Computed values

According to MS2, C1 Nb1 Ta1 (P3m1) (P3m1 chemical order, 17% hetero-pairs) has a density of states within about 0.4 eV of the Fermi energy of 0.332 states/eV per atom. At the r2SCAN level, ThReB4 (Cmmm) shows a density of states within about 0.4 eV of the Fermi energy of 0.230 states/eV per atom. According to PBE, TaMo3S8 (P-6m2) (+3% biaxial strain in the (0001) plane) has a density of states within about 0.4 eV of the Fermi energy of 0.179 states/eV per atom. According to PBE, ordered Ta$_{0.5}$Nb$_{0.5}$C (Imma) has a density of states within about 0.4 eV of the Fermi energy of 0.341 states/eV per atom and an E − E(R$\bar{3}$m ordering) of 0.685 meV atom⁻¹. At the PBE level, Ge1 Mo1 O5 (Pmn2$_1$) shows a density of states within about 0.4 eV of the Fermi energy of 0.152 states/eV per atom. At the SCAN level, O8 V1 W3 (C2/m) (lattice fixed to that of Ti$_3$VO$_8$) shows a density of states within about 0.4 eV of the Fermi energy of 0.607 states/eV per atom. According to WC, Cd1 Cu3 S4 (P3m1) has a density of states within about 0.4 eV of the Fermi energy of 0.666 states/eV per atom. According to PBE, Al10 Ta1 W1 (P312) (under uniaxial strain of +2.4% in the [11$\bar{2}$0] direction, other dimensions fixed) (remark: doubtful) has a density of states within about 0.4 eV of the Fermi energy of 0.305 states/eV per atom. At the GFN1-xTB (tight binding) level, Mo3 Re1 S8 (Imm2) (-2% isotropic strain within the (010) plane) shows a density of states within about 0.4 eV of the Fermi energy of 0.257 states/eV per atom. At the LDA level, HfTi3Si8 (Amm2) (-1% biaxial strain in the (100) plane) shows a density of states within about 0.4 eV of the Fermi energy of 0.273 states/eV per atom. According to r2SCAN, Nb2 O8 Ti1 W1 (Cm) (under uniaxial strain of +1.5% in the [001] direction, other dimensions fixed) has a density of states within about 0.4 eV of the Fermi energy of 0.335 states/eV per atom and a uniaxial stress (+ tensile, − compressive) of -3.539 GPa. According to PBEsol, Mo1 S5 Ti1 (Pmn2$_1$) (P = 2 GPa) has a density of states within about 0.4 eV of the Fermi energy of 0.577 states/eV per atom. At the PBE level, CoZnO2 (Cm) shows a density of states within about 0.4 eV of the Fermi energy of 0.282 states/eV per atom and a maximum local spin moment of 2.394 Bohr magnetons. Measurements on Cu1 Mn1 Sb1 (cubic, F-43m) find an ordered moment of 3.9 μB (for Mn, 4.2 K). According to r2SCAN, Cu1 Mn1 Sb1 (I$\bar{4}$m2) has a density of states within about 0.4 eV of the Fermi energy of 0.191 states/eV per atom and a maximum local spin moment of 4.156 Bohr magnetons. According to PBEsol, Co6 Ge6 Mg1 (P6/mmm) has a density of states within about 0.4 eV of the Fermi energy of 0.561 states/eV per atom. According to rev-vdW-DF2, Pt3 S1 Se7 Sn1 (P3m1) (+2.4% isotropic strain within the (0001) plane) has a density of states within about 0.4 eV of the Fermi energy of 0.249 states/eV per atom.